Crystal & Space group & System & Theory & Remark & Result \\
\hline
SiCl$_2$OH* → SiCl$_2$* + OH* on Si-terminated Mo$_5$Si$_3$(110) & - & - & harmonic transition-state theory on optB88-vdW//rev-vdW-DF2 & the same calculation in rev-vdW-DF2 missed its lab check on barriers & log₁₀ of the forward rate constant k$_f$ (s⁻¹) at 200 °C 7.0; log₁₀ of the forward rate constant k$_f$ (s⁻¹) at 300 °C 8.1; log₁₀ of the forward rate constant k$_f$ (s⁻¹) at 400 °C 8.8; log10 k$_b$ (s⁻¹ per site, unit coverages) at 300 °C 8.3 \\
h-BN & P6$_3$/mmc, No. 194 & complex formed by a C substitutional on B and a Be substitutional on B, at the measured lattice, charge 0, atom: Be with 3 N at 1.53 to 1.59 Å, part of the defect & r2SCAN ΔSCF & such values missed their lab check, which had only other elements & Be 1s BE shift referenced to the beryllium-on-boron defect with charge -1 1.44 eV \\
short-circuited TiN(111)/Pca2_1-Hf$_{0.5}$Zr$_{0.5}$O$_2$(001)/TiN(111) heterostructure with each electrode terminated by its N plane & - & 8 cation planes thick, ordered alloy, rock-salt TiN strained to fit the film, abrupt single-domain model, polarization counted from cubic fluorite, with 1/2 H added for each outermost cation at its top interface & LDA on r2SCAN+rVV10 geometries & not checked against measurements; an electrode reconstructed; such voltages were far off in lab checks, mostly with the wrong sign & (φ$_n$^top − φ$_n$^bottom)/e at zero displacement field -0.33 V \\
TiSi$_2$ & Cmcm, No. 63 & freestanding 1.58-nm-thick (010)-oriented thin film, 11 atomic planes, Si termination top and bottom, bulk-truncated d$_{12}$(Si–Ti) = 1.99 Å, 300 K, I ∥ [100] & PBEsol on rescaled r2SCAN geometries & not checked against measurements & Sharvin conductance per width G$_{Sh}$/W at a Fermi-level offset of -0.2 eV 13.0 G₀/nm; Sharvin conductance per width G$_{Sh}$/W at a Fermi-level offset of -0.1 eV 11.8 G₀/nm; Sharvin conductance per width G$_{Sh}$/W at a Fermi-level offset of +0.1 eV 9.84 G₀/nm; Sharvin conductance per width G$_{Sh}$/W at a Fermi-level offset of +0.2 eV 9.78 G₀/nm \\
CH$_3$CH$_2$OH* → CH$_3$CH$_2$O* + H* on EtCp-precovered Mo(110) (2.3 EtCp/nm²) & - & supercell area of 1.75 nm² & harmonic transition-state theory on r2SCAN+rVV10//rev-vdW-DF2 & the same calculation in rev-vdW-DF2 missed its lab check on clean surfaces' barriers & log₁₀ of the forward rate constant k$_f$ (s⁻¹) at 200 °C 11.4; log₁₀ of the forward rate constant k$_f$ (s⁻¹) at 300 °C 11.4; log₁₀ of the forward rate constant k$_f$ (s⁻¹) at 400 °C 11.5; log10 k$_b$ (s⁻¹ per site, unit coverages) at 300 °C -4.8 \\
InGaZnO$_4$ quenched into the amorphous state at 3 K ps⁻¹ & - & In atom (bonded to 6 O at 2.06 to 2.39 Å), non-defective cell, melt-quench realization 6 & DFT-r2SCAN & such values missed their lab check, which had only other elements; a learned potential made the glass & ¹¹⁵In NMR quadrupolar coupling parameter C_Q 238 MHz; EFG tensor asymmetry 0.69 \\
SiO$_2$ (amorphous, surface OH: 4.1 nm⁻²) & - & band of the symmetric Si-O stretch of O bonded to two Si (mixed with the rock of CH3 bonded to Si; motion of the slab's own bonds; 2 modes per cell) at the reacting site after the step O-H* + O-SiMe2(NMe2)* → (O)2SiMe2* + HNMe2 (earlier: SiMe2(NMe2)2 binds at O-H and loses NMe2 as HNMe2), 1.5 nm² surface cell & r2SCAN+rVV10 & such values missed their lab check in r2SCAN+rVV10; one small patch, and a learned potential made the glass; the product may have lower forms; less sure, as it couples to atoms that were held & ω$_{harm}$ (intensity-weighted mean) 755 cm-1 \\
bare CaO(100) & - & reaction CaCl2* + pyridine(g) → CaCl2(py)* (py = pyridine) at a top Ca atom (originally bonded to 5 O), 1.37 nm² cell & RPBE//r2SCAN+rVV10 & not checked against measurements; a state may be metastable & reaction energy for uptake of the ligand -0.18 eV \\
diffusion of the pair of substitutional Cu and a vacancy on Si sites along the (211) twin boundary in C11b WSi2 & - & - & DFT-r2SCAN & not checked against measurements & migration energy barrier in the [1$\bar{2}$0] direction 1.65 eV; migration energy barrier in the [21$\bar{5}$] direction 1.81 eV \\
bare (100)-oriented TiN surface & - & one impact of a neutral 25 eV Ar atom, normally incident, impact parameters 1.08 Å (N, at the top) and 1.12 Å (Ti, 0.2 Å below the top), 0 K, depth zero at the highest host atom, positive inward, negative outward & r2SCAN molecular dynamics & one trajectory, not a mean & projectile–nearest-atom separation at 1.2 fs 4.07 angstrom; projectile–nearest-atom separation at 7.1 fs 3.44 angstrom; projectile–nearest-atom separation at 13 fs 2.84 angstrom; projectile–nearest-atom separation at 19 fs 2.27 angstrom; projectile–nearest-atom separation at 25.5 fs 1.87 angstrom; projectile–nearest-atom separation at 30.4 fs 1.68 angstrom \\
Ni$_2$Si & Pnma, No. 62 & native Si interstitial & DFT-r2SCAN & this method missed its lab check on diffusion in compounds; its lowest form is Si on Ni's site plus Ni interstitial & E$_{sp}$ − E$_{unrec}$ (∥ a), saddle point minus unreconstructed defect 0.40 eV \\
HfO2 on Si(001) & - & O atom (bonded to 4 Hf at 2.04 to 2.41 Å; 2.6 Å from the defect's centre; 3.4 Å into the amorphous HfO2 from the interface) at an O vacancy (charge 0; 2.7 Å into the amorphous HfO2 from the interface) in a stack & r2SCAN ΔSCF on HSE06 geometries & atoms' shifts narrowly missed their lab check; one small model of the interface & O 1s core-level shift relative to the same atom in the defect-free structure -0.01 eV \\
SiH$_3$SiH$_2$ on Co/Si-terminated CoSi(100) in the presence of preadsorbed silicon (13.7 × 10¹⁴ atoms/cm²) & - & supercell area of 1.17 nm² & rev-vdW-DF2 & - & shortest bond from adsorbate Si to surface Si 2.35 angstrom; d$_{max}$(Si-H) within the adsorbate 1.50 angstrom; Si–Si bond length in the adsorbate 2.35 angstrom \\
Ge_Rh at the Σ3 (111)[1$\bar{1}$0] STGB in CsCl-type RhAl & - & solute concentration at the boundary of 1 atom/0.61 nm² & DFT-PBEsol & not checked against measurements; the solute relaxes over 1 Å off that site & solute binding energy at the most stable site relative to a substitutional site in bulk RhAl, negative if bound -1.94 eV \\
cyclo[CH(O)CH$_2$CH$_2$CHCHCH$_2$CH$_2$CH]_ads → cyclo[C(O)CH$_2$CH$_2$CHCHCH$_2$CH$_2$CH]_ads + H_ads at the platinum (111) surface & - & - & rev-vdW-DF2 & not checked against measurements & reaction energy with each species adsorbed separately -0.88 eV \\
reaction of SiHF$_2$(SiH$_3$) with HOCl in water to give HCl and SiHF$_2$(OSiH$_3$) & - & pure water as a continuum only, non-dissociated solutes at 1 mol/L & ωB97M-V/SMD//B3LYP-D4 & checked against only a few measurements & G(products) − G(reactants) at 25 °C -467.3 kJ mol⁻¹; reaction electronic energy -472.6 kJ mol⁻¹ \\
amorphous In-Ga-Zn oxide (In:Ga:Zn = 1:2:1) & - & In atom (neighbours O at 2.08, 2.16, 2.17, 2.23 and 2.27 Å; nearest metal Ga at 2.93 Å; 3.03 Å from the defect) at an O vacancy (charge +2; the missing O was bonded to 1 In, 1 Ga and 1 Zn; nearest metals Ga at 1.9 Å, Zn at 2.1 Å, In at 3.0 Å, In at 3.1 Å and In at 3.4 Å) & DFT-r2SCAN & not checked against measurements; a learned potential made the glass; the structure isn't a minimum in HSE06; includes a lasting rearrangement of the glass; without the cell's charged background, about 0.2 eV higher per unit of positive charge; with the core hole its sign may differ & In 1s binding energy shift in the initial-state approximation, relative to the In mean in the pristine film 1.19 eV; initial-state In 1s core-level binding energy shift relative to the same atom in the defect-free structure 0.61 eV \\
single Co adatom on Pt-substituted Cu(100) (Pt in 1/4 of the top layer) & - & - & transition-state theory on r2SCAN+rVV10 & not checked against measurements; the added element's arrangement is assumed; the prefactor is assumed, and may be tenfold off & exchange rate per path with a surface atom at 25 °C 7.9e-05 s⁻¹; exchange rate per path with a surface atom at 100 °C 0.18 s⁻¹; exchange rate per path with a surface atom at 250 °C 1200 s⁻¹; exchange rate per path with a surface atom at 400 °C 150000 s⁻¹ \\
fluorinated ZnO(10$\bar{1}$0) in the wurtzite structure, 11.9×10¹⁴ F/cm² & - & ligand transfer F* + B(OCH3)3 → OCH3* + BF(OCH3)2, which hands OCH3 to a top Zn atom (originally bonded to 4 F and 1 O), 1.34 nm² supercell & rev-vdW-DF2//r2SCAN+rVV10 & r2SCAN+rVV10 missed its lab check on barriers; a higher saddle may lie on the way; a lower path may exist; the saddle covers only a later part of the step; the surface is metastable, as it has a lower form & transition-state energy relative to the separated reactants -0.28 eV \\
bare Ti(0001) surface & - & ordered monolayer of the amine C4H11N (R-NH2 → RNH2*, R = butyl), grafting density 4.49 molecules/nm², 1 per simulation cell & rev-vdW-DF2 & not checked against measurements; r2SCAN+rVV10's magnetism here may be an artefact; without spin, though the layer may be magnetic & reaction energy per molecule relative to the uncoated surface and gas-phase molecules (negative = favorable) -1.35 eV; reaction energy per unit area relative to the uncoated surface and gas-phase molecules (negative = favorable) -6.1 eV/nm² \\
β-Si3N4(0001) with 6.0 NH2 and 6.0 NH per nm² & - & band of the twist of NH2 bonded to Hf and Si (mixed with the rock of NH2 bonded to Hf and Si; the lower in wavenumber of 2 such; one mode per cell) at the reacting site before the step N-HfCl2(NH2)* + NH3 → N-HfCl(NH2)2* + HCl (earlier: HfCl4 binds at N-H and loses Cl as HCl, then NH3 replaces the grafted group's Cl with NH2, releasing HCl), 1.5 nm² cell & r2SCAN+rVV10 & - & proportion of the band due to the named motion 74 % \\
pristine bixbyite-type In$_2$O$_3$(111) & - & O atom (in HO2; bonded to H and O, and to In of the surface) of reacted H2O2 (split into HO2 (on In) and H (on O)), surface concentration Γ = 0.56 nm⁻² & r2SCAN ΔSCF on r2SCAN+rVV10 geometries & not checked against measurements; other products may be lower & initial-state O 1s binding-energy shift referenced to O with H and O neighbors in gas-phase H$_2$O$_2$ 1.11 eV \\
RuTi & Pm$\bar{3}$m, No. 221 & Si substitutional on Ru & RPBE on r2SCAN geometries & not checked against measurements & solution energy of Si relative to bulk Si and bulk Ru 0.88 eV \\
NiSi2 & Fm-3m & Sb on Ni's site, rich limits set by the pure elements or spontaneous vacancies, ignoring other compounds & DFT-r2SCAN & not checked against measurements & solution energy of Sb under Ni-rich conditions, relative to bulk Sb 5.44 eV; solution energy of Sb under Si-rich conditions, relative to bulk Sb 5.10 eV \\
gaseous AuBr2 & - & name: gold dibromide & binary-encounter-Bethe (BEB) theory on G0W0 levels//ωB97X-D3(BJ) & not checked against measurements & peak value of the total electron ionisation cross-section Q$_{ion}$ 14.6 Å²; electron energy at the ionization cross section maximum 66 eV \\
gaseous Mg(NMe2)(OH) & - & name: (dimethylamido)(hydroxo)magnesium & G0W0@ωB97X-D3(BJ)//ωB97X-D3(BJ) & not checked against measurements & ionisation energy of occupied level 8, counted from the highest, degenerate levels grouped 15.6 eV; ionisation energy of occupied level 9, counted from the highest, degenerate levels grouped 16.1 eV; ionisation energy of occupied level 10, counted from the highest, degenerate levels grouped 19.6 eV; ionisation energy of occupied level 11, counted from the highest, degenerate levels grouped 22.5 eV; ionisation energy of occupied level 12, counted from the highest, degenerate levels grouped 26.7 eV; ionisation energy of occupied level 13, counted from the highest, degenerate levels grouped 29.2 eV \\
gaseous GaHMe2 & - & name: hydridodimethylgallium & binary-encounter-Bethe (BEB) theory on G0W0 levels//ωB97X-D3(BJ) & not checked against measurements & electron energy at the ionization cross section maximum 72 eV \\
amorphous indium gallium zinc oxide with an atomic ratio of In:Ga:Zn = 1:1:2 & - & O atom (bonded to 1 In, 1 Ga and 1 Zn at 1.82 to 2.06 Å), non-defective cell, melt-quench realization 7 & HSE06 on r2SCAN geometries & such values missed their lab check; a learned potential made the glass & NQCC C_Q for ¹⁷O 5.23 MHz \\
a 6-layer stack of WSe2 in AbA BcB AbA CaC BcB CaC stacking & - & sites lettered from the bottom, anions in capitals & DFT (LDA) & not checked against measurements; the LDA lacks long-range dispersion & interlayer binding energy per van der Waals gap 12.44 meV/Å² \\
hydroxylated hexagonal La2O3(0001), with 10.0 OH per nm² & - & Zr atom (in C9H24N3Zr; bonded to 3 N, and to 2 O of the surface) of the adsorbed product of the step O-H* + Zr(NEtMe)4 → O-Zr(NEtMe)3* + HNEtMe, coverage 0.83 per nm² & PBEsol ΔSCF on r2SCAN+rVV10 geometries & not checked against measurements; one of several forms of this termination; the surface is metastable, as it has a lower form; the product may have lower forms; a little less sure, as it converged slowly; less sure for a transition metal in a compound & core-level Zr 3d5/2 binding-energy shift (relative to Zr bonded to 4 N in gaseous Zr(NEtMe)4) -1.16 eV \\
amorphous Ga-Zn oxide (Ga:Zn = 1:2) & - & O atom (bonded to 3 Ga; 3.54 Å from the defect) at interstitial H (charge +1; as a hydroxyl; nearest metals Zn at 2.5 Å, Ga at 2.5 Å, Zn at 2.6 Å, Zn at 2.9 Å and Zn at 3.1 Å) & LAK on r2SCAN geometries & such values missed their lab check; a learned potential made the glass & NQCC C_Q for ¹⁷O 5.20 MHz \\
3C-GaP & - & Ge substitutional on P, spin magnetic moments of 1 and 0 μB in charge states 0 and -1, respectively & DFT-HSE06 & such values missed their lab check & effective vibrational energy ħΩ of the charge 0 state along the 0/-1 configuration coordinate 19 meV; reorganisation energy λ for q = -1, starting at the q = 0 equilibrium geometry 0.22 eV; Huang–Rhys factor in charge state -1, starting from the geometry of charge state 0 8.1; effective vibrational energy ħΩ of the charge -1 state along the 0/-1 configuration coordinate 25 meV; emission FWHM at 0 K for electron capture in charge state 0 0.20 eV \\